Q: What does r2SCAN give for NaBa3IrO6 [R-3c]?
A: The formation energy from the elements is -2.25 eV atom⁻¹.

Task: estimate the r2SCAN result for the (001) surface of Ba2In7Ge [P-4m2].
Answer: Ead (intact NH₃, r2SCAN) -0.63 eV

Q: What does r2SCAN give for Dy2Ir2Sn [C2/c]?
A: The formation energy from the elements is -0.94 eV atom⁻¹.

Task: estimate the r2SCAN+rVV10 result for CoSbSe [P2₁3].
Answer: magnetic moment per atom 0.00 μB/atom

Q: What does HSE06 give for Na₂TiTeO₆ [R3]?
A: The formation energy from the elements is -1.99 eV atom⁻¹.

Task: estimate the r2SCAN result for Nb4Au [R-3m].
Answer: modulus of elasticity in shear 37 GPa and Young modulus 104 GPa

Task: estimate the r2SCAN result for CuAu₇ [Fm3̄m].
Answer: crystal density 17.66 g/cm^3, E_compound − E_competing phases 24 meV per atom, cohesive energy Ec 3.45 eV atom⁻¹ and total density of states (TDOS) at EF 0.26 per eV per atom

Task: estimate the r2SCAN result for Mg₂CrN₃ [Cmc2₁].
Answer: formation energy from the elements -0.86 eV atom⁻¹

Task: estimate the RPBE result for a (001)-oriented surface of BaRuP [P4/nmm] (slab: large).
Answer: RPBE adsorption energy of CO -0.73 eV

Task: estimate the r2SCAN result for Hf₃BN₂ [Cmcm].
Answer: modulus of elasticity in shear 162 GPa and Young modulus 399 GPa

Q: What does r2SCAN give for cubic ruthenium diselenide?
A: The modulus of elasticity in shear is 103 GPa and the Young modulus is 252 GPa.

Task: estimate the r2SCAN result for Co4Al3Si [Im-3m].
Answer: volume 11.1 Å³/atom

Task: estimate the r2SCAN+U+rVV10 result for CoPt₃O₆ [Cmmm].
Answer: modulus of elasticity in shear 81 GPa and Young modulus 218 GPa

Q: What does HSE06 give for NpTaO4 [C2/c]?
A: The computed E_gap is 2.23 eV.

Task: estimate the an optimally tuned hybrid (PBE-based) result for scheelite scandium vanadate.
Answer: computed band gap indirectness (E_dir − Eg) from the optimally tuned hybrid 0.00 eV, tuned fraction of short-range exact exchange 19.5 % and spatial spread of the Wannier orbital on which the hybrid functional is tuned 1.09 Å²

Q: What does RPBE give for the (211) surface of Y4Ge3 [I-43d]?
A: The DFT-RPBE adsorption energy Ead of molecularly adsorbed N₂ is -0.40 eV.